HSE06+SOC gives electron carriers in PbGeP2O8 (C2/c, #15) a thermopower S with 1e+18 carriers/cm³ at 600 K of -583 uV/K, a thermopower S with 1e+19 carriers/cm³ at 600 K of -386 uV/K, a thermopower S with 1e+20 carriers/cm³ at 600 K of -200 uV/K and a thermopower S with 1e+21 carriers/cm³ at 600 K of -64 uV/K.
HSE06+SOC gives holes in beta-Mo2HfO8 (C2/c, #15) a thermopower S with 1e+18 carriers/cm³ at 600 K of 808 uV/K, a thermopower S with 1e+19 carriers/cm³ at 600 K of 609 uV/K, a thermopower S with 1e+20 carriers/cm³ at 600 K of 411 uV/K and a thermopower S with 1e+21 carriers/cm³ at 600 K of 216 uV/K.
r2SCAN+SOC predicts that holes in SrTiB2O6 (R-3, #148) has a thermopower S with 1e+18 carriers/cm³ at 600 K of 813 uV/K, a thermopower S with 1e+19 carriers/cm³ at 600 K of 614 uV/K, a thermopower S with 1e+20 carriers/cm³ at 600 K of 417 uV/K and a thermopower S with 1e+21 carriers/cm³ at 600 K of 223 uV/K.
r2SCAN+SOC gives holes in Ba3P14 (P21/c) a thermopower S with 1e+18 carriers/cm³ at 600 K of 714 uV/K, a thermopower S with 1e+19 carriers/cm³ at 600 K of 515 uV/K, a thermopower S with 1e+20 carriers/cm³ at 600 K of 319 uV/K and a thermopower S with 1e+21 carriers/cm³ at 600 K of 132 uV/K.
r2SCAN+SOC predicts that electron carriers in VAgTeO6 (P-31c, #163) (remark: The undoped crystal's own electrons and holes change the coefficient by 10 μV/K or more up to 10¹⁹ per cm³ at 300 K, up to 10²⁰ at 600 K and up to 10²⁰ at 900 K, and the second set's often at heavier doping and lower temperature too. Those values hang on the gap, and on giving electrons and holes the same relaxation time. r2SCAN usually makes a gap too narrow. HSE06 gives these bands a gap of 1.08 eV) has a thermopower S with 1e+18 carriers/cm³ at 600 K of -62 uV/K, a thermopower S with 1e+19 carriers/cm³ at 600 K of -77 uV/K, a thermopower S with 1e+20 carriers/cm³ at 600 K of -158 uV/K and a thermopower S with 1e+21 carriers/cm³ at 600 K of -74 uV/K.
HSE06+SOC predicts that holes in Au2O7Se2 (Pba2, #32) (remark: The holes are so heavy that they may hop rather than move in bands, which the calculation assumes) has a thermopower S with 1e+18 carriers/cm³ at 600 K of 812 uV/K, a thermopower S with 1e+19 carriers/cm³ at 600 K of 614 uV/K, a thermopower S with 1e+20 carriers/cm³ at 600 K of 415 uV/K and a thermopower S with 1e+21 carriers/cm³ at 600 K of 212 uV/K.
r2SCAN+SOC predicts that electron carriers in 6R-CaGe2 (remark: The undoped crystal's own electrons and holes change the coefficient by 10 μV/K or more up to 10²¹ per cm³ at 300 K, up to 10²¹ at 600 K and up to 10²¹ at 900 K, and the second set's often at heavier doping and lower temperature too. Those values hang on the overlap, and on giving electrons and holes the same relaxation time. r2SCAN can close a real gap. HSE06 gives these bands no gap) has a thermopower S with 1e+18 carriers/cm³ at 600 K of -65 uV/K, a thermopower S with 1e+19 carriers/cm³ at 600 K of -66 uV/K, a thermopower S with 1e+20 carriers/cm³ at 600 K of -71 uV/K and a thermopower S with 1e+21 carriers/cm³ at 600 K of -74 uV/K.
HSE06+SOC gives electrons in (H3O)2ZrF6 (C2/c) (remark: The electrons are so heavy that they may hop rather than move in bands, which the calculation assumes) a thermopower S with 1e+18 carriers/cm³ at 600 K of -852 uV/K, a thermopower S with 1e+19 carriers/cm³ at 600 K of -654 uV/K, a thermopower S with 1e+20 carriers/cm³ at 600 K of -455 uV/K and a thermopower S with 1e+21 carriers/cm³ at 600 K of -253 uV/K.
r2SCAN+SOC predicts that electron carriers in Hf3SiO8 (I-42m, #121) has a thermopower S with 1e+18 carriers/cm³ at 600 K of -787 uV/K, a thermopower S with 1e+19 carriers/cm³ at 600 K of -589 uV/K, a thermopower S with 1e+20 carriers/cm³ at 600 K of -392 uV/K and a thermopower S with 1e+21 carriers/cm³ at 600 K of -207 uV/K.
HSE06+SOC predicts that electron carriers in BeP2 (C2/c, #15) has a thermopower S with 1e+18 carriers/cm³ at 600 K of -625 uV/K, a thermopower S with 1e+19 carriers/cm³ at 600 K of -428 uV/K, a thermopower S with 1e+20 carriers/cm³ at 600 K of -237 uV/K and a thermopower S with 1e+21 carriers/cm³ at 600 K of -92 uV/K.
HSE06+SOC predicts that electron carriers in SrB4O6F2 (P-1, #2) has a thermopower S with 1e+18 carriers/cm³ at 600 K of -528 uV/K, a thermopower S with 1e+19 carriers/cm³ at 600 K of -331 uV/K and a thermopower S with 1e+20 carriers/cm³ at 600 K of -150 uV/K.
r2SCAN+SOC predicts that electron carriers in ZrCu2TeSeS (C2/m, #12) (remark: The undoped crystal's own electrons and holes change the coefficient by 10 μV/K or more up to 10¹⁸ per cm³ at 300 K, up to 10¹⁹ at 600 K and up to 10²⁰ at 900 K, and the second set's often at heavier doping and lower temperature too. Those values, of which some even have their sign reversed, hang on the gap, and on giving electrons and holes the same relaxation time. r2SCAN usually makes a gap too narrow. HSE06 gives these bands a gap of 0.70 eV) has a thermopower S with 1e+18 carriers/cm³ at 600 K of 116 uV/K, a thermopower S with 1e+19 carriers/cm³ at 600 K of -221 uV/K, a thermopower S with 1e+20 carriers/cm³ at 600 K of -202 uV/K and a thermopower S with 1e+21 carriers/cm³ at 600 K of -46 uV/K.
HSE06+SOC predicts that holes in AlSr3O4F (I4/mcm, #140) has a thermopower S with 1e+18 carriers/cm³ at 600 K of 760 uV/K, a thermopower S with 1e+19 carriers/cm³ at 600 K of 562 uV/K, a thermopower S with 1e+20 carriers/cm³ at 600 K of 364 uV/K and a thermopower S with 1e+21 carriers/cm³ at 600 K of 171 uV/K.
HSE06+SOC gives electrons in Hf3PN6 (Cmc21) a thermopower S with 1e+18 carriers/cm³ at 600 K of 6 uV/K, a thermopower S with 1e+19 carriers/cm³ at 600 K of 6 uV/K, a thermopower S with 1e+20 carriers/cm³ at 600 K of 7 uV/K and a thermopower S with 1e+21 carriers/cm³ at 600 K of 19 uV/K.
HSE06+SOC predicts that holes in RhScMgO4 (Imma, #74) has a thermopower S with 1e+18 carriers/cm³ at 600 K of 665 uV/K, a thermopower S with 1e+19 carriers/cm³ at 600 K of 467 uV/K, a thermopower S with 1e+20 carriers/cm³ at 600 K of 274 uV/K and a thermopower S with 1e+21 carriers/cm³ at 600 K of 119 uV/K.
HSE06+SOC predicts that holes in BiCuSF2 (Cmcm) has a thermopower S with 1e+18 carriers/cm³ at 600 K of 624 uV/K, a thermopower S with 1e+19 carriers/cm³ at 600 K of 428 uV/K, a thermopower S with 1e+20 carriers/cm³ at 600 K of 249 uV/K and a thermopower S with 1e+21 carriers/cm³ at 600 K of 141 uV/K.
HSE06+SOC predicts that electron carriers in chalcopyrite InAgS2 has a thermopower S with 1e+18 carriers/cm³ at 600 K of -357 uV/K, a thermopower S with 1e+19 carriers/cm³ at 600 K of -174 uV/K and a thermopower S with 1e+20 carriers/cm³ at 600 K of -55 uV/K.
HSE06+SOC predicts that holes in Ca3Sr5Si4 (Pm, #6) has a thermopower S with 1e+18 carriers/cm³ at 600 K of 630 uV/K, a thermopower S with 1e+19 carriers/cm³ at 600 K of 434 uV/K, a thermopower S with 1e+20 carriers/cm³ at 600 K of 245 uV/K and a thermopower S with 1e+21 carriers/cm³ at 600 K of 95 uV/K.
HSE06+SOC gives electron carriers in InBa (Cmcm, #63) a thermopower S with 1e+18 carriers/cm³ at 600 K of -2 uV/K, a thermopower S with 1e+19 carriers/cm³ at 600 K of -2 uV/K, a thermopower S with 1e+20 carriers/cm³ at 600 K of -4 uV/K and a thermopower S with 1e+21 carriers/cm³ at 600 K of -24 uV/K.
r2SCAN+SOC gives electron carriers in BiLa3O7 (Cmcm, #63) a thermopower S with 1e+18 carriers/cm³ at 600 K of -551 uV/K, a thermopower S with 1e+19 carriers/cm³ at 600 K of -354 uV/K, a thermopower S with 1e+20 carriers/cm³ at 600 K of -171 uV/K and a thermopower S with 1e+21 carriers/cm³ at 600 K of -50 uV/K.
HSE06+SOC gives holes in MgZnS2 (Pmn21) a thermopower S with 1e+18 carriers/cm³ at 600 K of 693 uV/K, a thermopower S with 1e+19 carriers/cm³ at 600 K of 495 uV/K, a thermopower S with 1e+20 carriers/cm³ at 600 K of 303 uV/K and a thermopower S with 1e+21 carriers/cm³ at 600 K of 138 uV/K.
r2SCAN+SOC gives holes in Li2B10H10 (P6422, #181) (remark: The holes are so heavy that they may hop rather than move in bands, which the calculation assumes) a thermopower S with 1e+18 carriers/cm³ at 600 K of 884 uV/K, a thermopower S with 1e+19 carriers/cm³ at 600 K of 686 uV/K, a thermopower S with 1e+20 carriers/cm³ at 600 K of 488 uV/K and a thermopower S with 1e+21 carriers/cm³ at 600 K of 293 uV/K.
r2SCAN+SOC gives electrons in YCuO3 (Pbcm) (remark: The undoped crystal's own electrons and holes change the coefficient by 10 μV/K or more up to 10¹⁸ per cm³ at 900 K, and the second set's often at heavier doping and lower temperature too. Those values hang on the gap, and on giving electrons and holes the same relaxation time. r2SCAN usually makes a gap too narrow. HSE06 gives these bands a gap of 2.53 eV) a thermopower S with 1e+18 carriers/cm³ at 600 K of -839 uV/K, a thermopower S with 1e+19 carriers/cm³ at 600 K of -641 uV/K, a thermopower S with 1e+20 carriers/cm³ at 600 K of -443 uV/K and a thermopower S with 1e+21 carriers/cm³ at 600 K of -248 uV/K.
HSE06+SOC predicts that holes in TlNaK2F6 (Fm-3m, #225) (remark: The holes are so heavy that they may hop rather than move in bands, which the calculation assumes) has a thermopower S with 1e+18 carriers/cm³ at 600 K of 911 uV/K, a thermopower S with 1e+19 carriers/cm³ at 600 K of 713 uV/K, a thermopower S with 1e+20 carriers/cm³ at 600 K of 514 uV/K and a thermopower S with 1e+21 carriers/cm³ at 600 K of 315 uV/K.